Calculated properties

Ge dangling bond back-bonded to three Ge atoms near the GeO$_2$/Ge(001) interface (model 2), 2.3 Å into the Ge from interface 1, total charge 0, reaction: Ge• + H2 → Ge-H + H by HISS (remark: one path at one site in one model; not checked against measurements) -> reaction energy from isolated reactants to isolated products 1.31 eV
diamond cubic Si (Fd-3m), In on Si's site next to interstitial Ni, net spin 1 μB at charge 0 and 0 μB at charge -1, in a metastable form at charge -1 by r2SCAN -> mass-weighted lattice relaxation ΔQ between the 0 and -1 charge states 2.15 amu^½ Å, peak atomic displacement for the 0/-1 charge-state pair 0.25 Å
CH$_3$ on the Ru(0001) surface at a p-cymene precoverage of 0.6 molecules nm⁻², 1.59 nm² cell, cymene: p-cymene by rev-vdW-DF2 -> net adsorbate charge (Bader partitioning of the electron density) -0.32 e, ΔWF on adsorption -0.14 eV, wavenumber of the stiffest harmonic adsorbate mode 2758 cm^-1
S adsorbed on clean Mo(211), coverage 2.1 nm⁻², surface unit cell of 0.97 nm² by r2SCAN+rVV10 (remark: r2SCAN+rVV10's magnetism here may be an artefact) -> number of back bonds broken in the simulation cell 0
NbN (P-6m2), C migration by the interstitial mechanism, at rest C takes a site of N and pushes that atom out, in the fastest direction, within the (001) plane by r2SCAN+rVV10 + harmonic transition-state theory on rescaled r2SCAN geometries and vibrations (remark: not checked against measurements; most of the impurity would be trapped at vacancies, so a measured diffusivity would be lower) -> common logarithm of the diffusion constant in m² s⁻¹ at 100 °C -34.7, common logarithm of the diffusion constant in m² s⁻¹ at 400 °C -22.0, common logarithm of the diffusion constant in m² s⁻¹ at 800 °C -16.2, apparent activation energy of the diffusion coefficient at 400 °C 2.10 eV, common logarithm of the diffusion frequency factor D₀ in m²/s at 400 °C -6.3
La$_2$O$_3$(0001) (hexagonal), starting from the bare surface, with 5.8 O per square nanometre exchanged for 2 Br apiece, surface unit cell of 1.20 nm² by HSE06//r2SCAN+rVV10 (remark: a rebuilt layer, which a real surface needn't reach) -> valence band edge of the top half of the slab, referenced to the vacuum level -7.80 eV, conduction band edge of the slab's upper half on the absolute (vacuum) scale -2.57 eV
a-InGaZnO (In:Ga:Zn = 5:1:6), O vacancy (charge +1; the missing O was bonded to 2 In and 2 Zn; nearest metals Zn at 2.1 Å, In at 2.1 Å, Zn at 2.2 Å, In at 2.3 Å and Ga at 3.7 Å) by r2SCAN (remark: not checked against measurements; a learned potential made the glass; the structure isn't a minimum in HSE06; it may ionize in a larger cell; this form is never the stable one in HSE06) -> RMS field spread σ$_B$ of the whole In, Ga and H EPR hyperfine pattern about its center of gravity 249.4 mT, rms width of the whole ESR spectrum from In, Ga and H hyperfine coupling with the dominant nucleus omitted 40.4 mT, effective fraction of the ~160-atom cell over which the spin is delocalised (participation ratio) 0.074
the gas-phase protolysis Si(CH3)(OH)3 + H2O → Si(OH)4 + CH4 by CCSD(T)//ωB97X-D3(BJ) (remark: the same calculation in ωB97M-V missed its lab check on activation energies) -> Δ‡H at 298 K (singlet PES, referenced to separated reactants) 162.5 kJ/mol